First-principles data

Within PBEsol, harmonic, TbB2C2 (space group P4/mbm) (element: Tb) is found to have a one-dimensional root mean square displacement of terbium atoms at 298 K (PBEsol) of 0.060 Å.